First-principles data

amorphous In71Ga23Sn6 oxide / r2SCAN+rVV10 (remark: a learned potential made the glass) / mean Born effective charge (BEC) on gallium atoms: 2.99 e / mean Born effective charge (BEC) on indium atoms: 3.26 e / mean Born effective charge (BEC) on oxygen atoms: -2.12 e / mean Born effective charge (BEC) on tin atoms: 4.00 e